Calculated properties

| crystal | symmetry | system | theory | remark | result |
|---|---|---|---|---|---|
| tetragonal Ba2Mg3Sb2O2 | No. 139 | - | evGW@r²SCAN | - | theoretical smallest direct gap 2.073 eV |
| trigonal discandium carbide | No. 164 | P = 16 GPa | PBEsol | - | volume per atom 15.0 Å³ per atom |
| rhombohedral FePd5 | No. 155 | - | EAM (force field) | - | second-order elastic constant C44 39.95 GPa; Poisson's ratio (Voigt–Reuss–Hill average) 0.375; aggregate compressional wave velocity V_P 4.825 km s⁻¹; polycrystalline transverse sound velocity 2.155 km s⁻¹; Debye temperature (elastic) 298.1 K |
| tetragonal V2PdCu | No. 123 | - | PBEsol+DMFT | - | theoretical E_g 0.00 eV |
| chalcopyrite zinc silicon arsenide | - | +3.6% uniaxial deformation along [001] | PET-MAD-S 1.6 (machine-learned potential) | - | volume per atom 21.8 Å³ per atom |
| Pb4Ge3Sn | Cmm2 | +2% biaxial strain in the (100) plane | PBEsol | - | volume per atom 33.2 Å³ per atom |
| hexagonal dihafnium sulfide | No. 194 | - | WC | doubtful | density of electronic states g(E) within roughly 0.2 eV on either side of the Fermi level 0.509 states/eV per atom |
| Hf5C4O | R-3m | -3% uniaxial strain along [11-20], other dimensions held | PBEsol | - | density of electronic states g(E) within roughly 0.2 eV on either side of the Fermi level 0.268 states/eV per atom; E(ε) − E(0) 17.21 meV per atom; uniaxial stress (tension positive) -15.56 GPa |
| tetragonal Ta2Ni | No. 139 | - | PBEsol+DMFT | - | largest paramagnetic-state d-shell local moment at long times 0.076 μB; largest instantaneous d-shell magnetic moment 1.040 μB; quasiparticle mass enhancement 1.088 |
| trigonal LiRhSe2 | No. 164 | P = 4 GPa | r2SCAN | - | bulk elastic modulus 81 GPa |
| trigonal LaGaN2 | No. 152 | -3.6% uniaxial deformation along [0001] | r2SCAN | - | volume per atom 14.9 Å³ per atom |
| tetragonal Pt4Si5 | No. 139 | - | optPBE-vdW | - | density of electronic states g(E) within roughly 0.2 eV on either side of the Fermi level 0.495 states/eV per atom |